First-principles data

According to DFT-r2SCAN, Sc6SbSe5 [C2/m] has an optical absorption per unit volume of a small spherical particle in water between 400 and 700 nm of 19 μm²/μm³ and an optical absorption per unit volume of a small spherical particle in water between 700 and 1350 nm of 20 μm²/μm³. According to DFT-r2SCAN, the lanthanum silver silicide La₅AgSi₃ [P6̄2m, #189] has a lanthanum 5d occupation number per atom of 2.1, a centre of gravity of the occupied La 5d states with respect to the Fermi energy of -1.83 eV, a lanthanum 4f occupation number per atom of 0.2, a centre of gravity of the occupied La 4f states with respect to the Fermi energy of -1.25 eV, a silver 4d occupation number per atom of 9.7 and a centre of gravity of the occupied Ag 4d states with respect to the Fermi energy of -5.21 eV. According to r2SCAN+rVV10, 2H-NbS₂ has an elastic constant C11 of 193 GPa, an elastic constant C12 of 62.8 GPa, an elastic constant C13 of 8.4 GPa, an elastic constant C33 of 45.2 GPa and an elastic constant C44 of 13.8 GPa. At the DFT-r2SCAN level, the lithium rhodium neptunium oxide Li₂RhNpO₆ [P2₁/c, #14] shows a DOS at the Fermi level (SOC included) of 0.17 per eV per atom. According to DFT-HSE06, LaAg2ZnF8 [P-1] has a max. abs. magnetic moment per Ag atom (within atomic spheres) of 0.33 μB. At the r2SCAN+U level, K₂CrCl₅·H₂O [Pnma, #62] shows a shear modulus G of 8.3 GPa, a Young's modulus of 21.4 GPa, a transverse contraction ratio of 0.29, a theoretical density of 2.33 g/cm3, a bulk modulus under hydrostatic loading of 15.9 GPa and a universal anisotropy index A^U of 1.7. At the r2SCAN+U level, V₃O₁₁P₂ [P2₁/c, #14] shows a m_e* (DOS) of 6.7 mₑ, a N_c at 300 K of 4.3e+20 per cm³, a gap to the next-higher conduction band in the same spin channel of 0.00 eV, a separation between the spin-up and spin-down conduction band minima of 0.86 eV, an effective mass of a hole (m*_h) of 9.5 mₑ and a m_dh* of 7.9 mₑ. According to r2SCAN+U shifted to the HSE06 gap, BaNiP₂O₈ [P3̄, #147] has an E_onset (direct absorption, α = 1/μm) of 2.77 eV, a theoretical onset–gap separation (E_onset − E_gap) of 0.03 eV, an E_onset (direct absorption, α = 10/μm) of 2.78 eV, an α at 589 nm (direct transitions only) of 0.00 per μm and an ideal solar cell efficiency η (thickness L = 0.5 μm, direct absorption) of 7.5 %. According to DFT-r2SCAN, the lithium thallium plutonium sulfide LiTlPu₂S₄ [Cmcm, #63] has an E_above_hull of 16 meV per atom, an E_coh of 4.46 eV per atom, a theoretical density of 6.88 g/cm3 and a formation enthalpy with spin-orbit coupling of -1.675 eV per atom. At the r2SCAN+rVV10 level, La4SiTe2Se [P2/m] shows a colour parameter L* of 58, a CIE 1976 a* coordinate of 1, a b* value of -3 and a C*_ab of 3. At the r2SCAN+U level, the barium copper vanadium oxide BaCu₂V₂O₈ [I4̄2d, #122] shows an average spin moment m_s per Cu site including the moments it induces of 1 μB. At the DFT-r2SCAN level, SrPtGa intermetallic [P6₃/mmc, #194] shows a platinum 5d occupation number per atom of 9.2, a centre of gravity of the occupied Pt 5d states with respect to the Fermi energy of -3.28 eV, a gallium 4s occupation number per atom of 1.5, a centre of gravity of the occupied Ga 4s states with respect to the Fermi energy of -6.50 eV, a gallium 4p occupation number per atom of 2.4 and a centre of gravity of the occupied Ga 4p states with respect to the Fermi energy of -2.72 eV. At the DFT-r2SCAN level, CrNiRh₂ intermetallic [I4/mmm, #139] shows a formation energy per atom of -0.06 eV per atom. At the DFT-HSE06 level, La4BiSb2As [P2/m] shows a theoretical band gap including spin-orbit coupling of 0.00 eV. According to r2SCAN+rVV10, CsNaCuAs [P21/m] has a Na quadrupolar coupling constant C_Q (absolute value) of 5.41 MHz, a highest nuclear quadrupole resonance frequency of sodium of 2.71 MHz, a V_zz at the Cu nucleus of -8.25 ×10²¹ V/m², a η_Q(Cu) of 0.09, a Cu quadrupolar coupling constant C_Q (absolute value) of 43.9 MHz and a highest nuclear quadrupole resonance frequency of copper of 22.0 MHz. According to DFT-r2SCAN, the lanthanum copper scandium sulfide La₂CuScS₅ [Cmc2₁, #36] has an elastic constant C44 of 33.0 GPa, an elastic constant C55 of 49.5 GPa and an elastic constant C66 of 39.9 GPa.